Computed values

## Sn4S5 in I4/m, (211) surface
r2SCAN results
adsorption energy of intact H₂O (r²SCAN): -0.47 eV

## scandium tantalum germanide Sc₂Ta₃Ge₄ in Pnma, No. 62, (010) face
r2SCAN results
adsorption energy of intact H₂O (r²SCAN): -1.10 eV

## intermetallic Cu₈Ag in I4/mmm, No. 139, (301) face
r2SCAN results
adsorption energy of intact H₂O (r²SCAN): -0.35 eV

## copper selenide Cu₃Se₂ in P-42₁m, No. 113, (001) face
r2SCAN results
adsorption energy of intact H₂O (r²SCAN): -0.68 eV

## copper chromium telluride Cu₃CrTe₄ in P-43m, No. 215, (111) face
r2SCAN results
adsorption energy of intact H₂O (r²SCAN): -0.81 eV

## pyrophanite (MnTiO3) in R-3, (0001) surface
r2SCAN results
adsorption energy of intact H₂O (r²SCAN): -0.84 eV

## intermetallic TbPt₂In in P6₃/mmc, No. 194, (10-12) face
r2SCAN results
adsorption energy of intact H₂O (r²SCAN): -1.03 eV

## Sc10In3Te3 in P-62m, (0001) surface
r2SCAN results
adsorption energy of intact H₂O (r²SCAN): -1.04 eV

## Ta5Ga2C3 in R-3m, (0001) surface
r2SCAN results
adsorption energy of intact H₂O (r²SCAN): -0.77 eV

## zirconium nickel nitride Zr₄Ni₂N in Fd-3m, No. 227, (111) face
r2SCAN results
adsorption energy of intact H₂O (r²SCAN): -1.19 eV

## B2 TiOs in Pm-3m, (110) surface
r2SCAN results
adsorption energy of intact H₂O (r²SCAN): -0.80 eV

## intermetallic Ti₂TaMo₂ in R-3m, No. 166, (11-20) face
r2SCAN results
adsorption energy of intact H₂O (r²SCAN): -0.81 eV